Simulation summary

compound & system & functional & remark & result \\
\hline
clean (110) surface of molybdenum & C atom (bonded to 3 H and S) of intact adsorbed MeSO3H, adsorbed at a surface density of 0.89 × 10¹⁴ per cm² & r2SCAN ΔSCF on r2SCAN+rVV10 geometries & not checked against measurements; at best metastable, as a reacted form is lower; the hole is probably overscreened in this small cell; a charge-transfer final state, so the main line may lie higher & core-level C 1s binding-energy shift (relative to C bonded to 3 H and S in gaseous MeSO3H, after adding the adsorbate-free surface's work function) -0.21 eV; final-state (screening) part of the C 1s shift (relative to C bonded to 3 H and S in gaseous MeSO3H, after adding the adsorbate-free surface's work function) -1.87 eV \\
amorphous SiO₂ with a surface OH density of 4.1 nm⁻² & C atom (in a molecule with no bond to the surface; bonded to 2 H, C and S) of intact adsorbed EtSH, adsorbed at a surface density of 0.69 × 10¹⁴ per cm² & r2SCAN ΔSCF on r2SCAN+rVV10 geometries & not checked against measurements; one small patch, and a learned potential made the glass; the surface is metastable, as it has a lower form & core-level C 1s binding-energy shift (relative to C bonded to 2 H, C and S in gaseous EtSH) -0.47 eV; initial-state part of the C 1s shift (relative to C bonded to 2 H, C and S in gaseous EtSH) 0.37 eV; final-state (screening) part of the C 1s shift (relative to C bonded to 2 H, C and S in gaseous EtSH) -0.84 eV \\
Ru(0001)-(2×2) with 0.25 ML of O in hcp sites & C atom (bonded to 2 H and C, and to Ru of the surface; one of 2 alike) of intact adsorbed C2H4, adsorbed at a surface density of 0.99 × 10¹⁴ per cm² & r2SCAN ΔSCF on r2SCAN+rVV10 geometries & not checked against measurements & core-level C 1s binding-energy shift (relative to C bonded to 2 H and C in gaseous C2H4, after adding the adsorbate-free surface's work function) -2.13 eV; initial-state part of the C 1s shift (relative to C bonded to 2 H and C in gaseous C2H4, after adding the adsorbate-free surface's work function) 1.33 eV; final-state (screening) part of the C 1s shift (relative to C bonded to 2 H and C in gaseous C2H4, after adding the adsorbate-free surface's work function) -3.46 eV \\
fluorinated monoclinic HfO₂(1̄11) surface (18.3 F/nm²) & C atom (bonded to O and 2 C; one of 2 alike) of intact adsorbed hexafluoroacetylacetone (enol), adsorbed at a surface density of 0.76 × 10¹⁴ per cm² & PBEsol ΔSCF on r2SCAN+rVV10 geometries & not checked against measurements; the surface is metastable, as it has a lower form; a bond of the surface opens & core-level C 1s binding-energy shift (relative to C bonded to O and 2 C in gaseous Hhfac, 1.31, 1.36 and 1.52 Å from its heavy neighbours) 0.00 eV \\